rev-vdW-DF2 on r²SCAN+rVV10 geometries gives the reaction Se-Se + HCl → Se-Cl + H-Se of one molecule with one Se-Se bond in As2Se3 in non-crystalline form (mean value for 2 representative bonds) (remark: barely checked against measurements; a learned potential made the glass; probably about 0.2 eV too low, to judge by coupled cluster on molecules; many such bonds gave no path; at some sites a higher saddle may lie on the way) a reaction barrier measured from the free molecule and the empty glass of 0.96 eV and an energy barrier relative to the most stable pre-reaction complex at the bond of 1.22 eV.
PBE0-D3(BJ) on r²SCAN+rVV10 geometries predicts that the reaction Ta-N + NH3 → Ta-NH2 + H-N of one molecule with one Ta-N bond in Ta3N5 in non-crystalline form (search over bonds of this kind, lowest result) (remark: barely checked against measurements; a learned potential made the glass; probably about 0.2 eV too low, to judge by coupled cluster on molecules; the search is unsure in glasses with a metal; the molecule may have easier ways to react; the attacked bond doesn't fully break) has a reaction barrier measured from the free molecule and the empty glass of 0.17 eV.
rev-vdW-DF2 on r²SCAN+rVV10 geometries predicts that the reaction Ge-Se + HCl → Ge-Cl + H-Se of one molecule with one Ge-Se bond in GeSe in non-crystalline form (at a typical bond of length 2.43 Å, where the Ge under attack has 2 Se and 1 Ge neighbors and the departing Se has 2 Ge, at 104° to the bond) (remark: barely checked against measurements; a learned potential made the glass; probably about 0.2 eV too low, to judge by coupled cluster on molecules; the attacked bond doesn't fully break) has a reaction barrier measured from the free molecule and the empty glass of 0.84 eV and an energy barrier relative to the most stable pre-reaction complex at the bond of 0.59 eV.
r²SCAN on r²SCAN+rVV10 geometries gives the reaction Hf-O + H2 → Hf-H + H-O of one molecule with one Hf-O bond in amorphous La2Hf2O7 (lowest found in a search over such bonds) (remark: barely checked against measurements; a learned potential made the glass; probably about 0.2 eV too low, to judge by coupled cluster on molecules; the search is unsure in glasses with a metal; the molecule may have easier ways to react; the energy may include a settling of the glass) a reaction barrier measured from the free molecule and the empty glass of 0.66 eV.
rev-vdW-DF2 on r²SCAN+rVV10 geometries gives the reaction Si-C + HBr → Si-Br + H-C of one molecule with one Si-C bond in hydrogenated amorphous silicon carbide (a-SiC:H, 42 at.% H, Si40C44H60 cell) (search over bonds of this kind, lowest result) (remark: barely checked against measurements; the glass is a bond-switching model; probably about 0.2 eV too low, to judge by coupled cluster on molecules) a reaction barrier measured from the free molecule and the empty glass of 0.48 eV.
PBE0-D3(BJ) on r²SCAN+rVV10 geometries predicts that the reaction Si-O + HCl → Si-Cl + H-O of one molecule with one Si-O bond in SiO2 (amorphous, densified) (one scissile bond of 1.64 Å selected for a low-lying transition state, with 4 O around the target Si and 2 Si around the leaving O, whose other bond is at 133° to it) (remark: barely checked against measurements; the glass is a bond-switching model; probably about 0.2 eV too low, to judge by coupled cluster on molecules; a higher saddle may lie on the way) has a reaction barrier measured from the free molecule and the empty glass of 0.68 eV and an energy barrier relative to the most stable pre-reaction complex at the bond of 0.62 eV.
r²SCAN on r²SCAN+rVV10 geometries gives the reaction Si-O + H2 → Si-H + H-O of one molecule with one Si-O bond in amorphous SiOₓ with x = 1.5 (modelled as Si44O66) (at one 1.63 Å bond picked as typical, with the attacked Si bonded to 3 O and 1 Si, and the leaving O to 2 Si at an angle of 146° to the bond) (remark: barely checked against measurements; the glass is a bond-switching model; probably about 0.2 eV too low, to judge by coupled cluster on molecules) a reaction barrier measured from the free molecule and the empty glass of 2.87 eV and an energy barrier relative to the most stable pre-reaction complex at the bond of 2.87 eV.
r²SCAN on r²SCAN+rVV10 geometries predicts that the reaction Ta-O + H2S → Ta-SH + H-O of one molecule with one Ta-O bond in amorphous Ta2O5 (at one 2.01 Å bond picked for a low transition state, with the attacked Ta bonded to 5 O, and the leaving O to 3 Ta at angles of 100° and 141° to the bond) (remark: barely checked against measurements; a learned potential made the glass; probably about 0.2 eV too low, to judge by coupled cluster on molecules; the search is unsure in glasses with a metal; the attacked bond doesn't fully break; the product is barely a minimum) has a reaction barrier measured from the free molecule and the empty glass of 1.16 eV and an energy barrier relative to the most stable pre-reaction complex at the bond of 0.76 eV.
r²SCAN on r²SCAN+rVV10 geometries predicts that the reaction W-O + NH3 → W-NH2 + H-O of one molecule with one W-O bond in WO3 in non-crystalline form (1.7 Å W–O, a typical choice, attacked W with 5 O around it, leaving O with 1 W around it) (remark: barely checked against measurements; a learned potential made the glass; its cells are open ones, with large voids; probably about 0.2 eV too low, to judge by coupled cluster on molecules; the search is unsure in glasses with a metal; the attacked bond doesn't fully break) has a reaction barrier measured from the free molecule and the empty glass of 0.82 eV and an energy barrier relative to the most stable pre-reaction complex at the bond of 1.92 eV.
RPBE//r²SCAN+rVV10 predicts that the reaction O-Zr(C5H5)(NMe2)2* + O3 → O-Zr(C5H5)(NMe2)(NMeCH2-OOOH)* (oxidant's insertion; following O-H* + ZrCp(NMe2)3 → O-Zr(C5H5)(NMe2)2* + HNMe2; the grafted Zr is bonded to two O of the surface) on hydroxylated m-ZrO2(-111) (4.5 bridging OH nm⁻²) (1.33 nm² simulation cell) (remark: not checked against measurements; a barrierless path may exist; a lower path may exist; a spin crossing wasn't calculated; one determinant describes ozone poorly; other bonds change too) has a transition state energy with respect to the isolated reactants of 0.56 eV and a reverse activation energy from an intermediate of 2.17 eV.
PBE0-D3(BJ) on r²SCAN+rVV10 geometries gives the reaction Si-OH + H2S → Si-SH + H2O of one molecule with one Si-OH bond in OH-containing amorphous SiO2 (OH/Si molar ratio 1/6, cell composition Si36O75H6) (reaction at Si in 4-fold O coordination, cleaving a representative 1.62 Å bond to O that links 1 H and 1 Si at an angle of 114°) (remark: barely checked against measurements; the glass is a bond-switching model; probably about 0.2 eV too low, to judge by coupled cluster on molecules; the highest of 2 saddles) a reaction barrier measured from the free molecule and the empty glass of 1.36 eV and an energy barrier relative to the most stable pre-reaction complex at the bond of 1.86 eV.
r²SCAN+rVV10 gives the reaction S-S + H2 → S-H + H-S of one molecule with one S-S bond in GeS2 in non-crystalline form (mean value for 2 representative bonds) (remark: barely checked against measurements; a learned potential made the glass; probably about 0.2 eV too low, to judge by coupled cluster on molecules; many such bonds gave no path; at some sites it includes a lasting rearrangement of the glass) a reaction barrier measured from the free molecule and the empty glass of 2.06 eV.
rev-vdW-DF2//r²SCAN+rVV10 gives the etch step (*N)2(*NH)Si(OH) + HF(g) + NH3(g) → (*N)2SiF(OH)···*NH2 + NH3(g) (HF adding across the Si-N back bond (to *NH), with NH3 as the proton's relay) on β-Si3N4(0001) with 6.0 OH and 6.0 NH per nm² (1.50 nm² cell) (remark: r2SCAN+rVV10 missed its lab check on barriers; a higher saddle may lie on the way; a lower path may exist; the saddle covers only a later part of the step; the surface is metastable, as it has a lower form) a barrier height relative to the separated reactants of 0.03 eV.
r²SCAN+rVV10 predicts that the reaction Si-O + NH3 → Si-NH2 + H-O of one molecule with one Si-O bond in HfSiO4 in non-crystalline form (search over bonds of this kind, lowest result) (remark: barely checked against measurements; a learned potential made the glass; probably about 0.2 eV too low, to judge by coupled cluster on molecules; the search is unsure in glasses with a metal; the attacked bond doesn't fully break) has a reaction barrier measured from the free molecule and the empty glass of -0.09 eV.
HSE06-D3(BJ)//r²SCAN+rVV10 predicts that the reaction O-H* + Mn(EtCp)2 → O-Mn(EtCp)* + EtCpH (first ligand exchange) on hydroxylated monoclinic HfO2(-111) with 2.3 terminal and 2.3 bridging OH/nm² (1.31 nm² simulation cell) (remark: r2SCAN+rVV10 missed its lab check on barriers; a lower path may exist; crowded by its periodic images; the gas's spin state is unsure) has a transition state energy with respect to the isolated reactants of -1.38 eV.
ωB97M-V//r²SCAN+rVV10 gives the ligand transfer F* + SiHCl(CH3)2 → Cl* + SiHF(CH3)2, which hands Cl to a top Y atom (originally bonded to 3 O and 3 F) on fluorinated bixbyite Y2O3(111), F areal density 3.1 × 10¹⁴ cm⁻² (in-plane supercell area: 1.94 nm2) (remark: r2SCAN+rVV10 missed its lab check on barriers) a TS energy relative to separated reactants of 0.37 eV and a barrier for the reverse step, starting from the adsorbed products of 1.61 eV.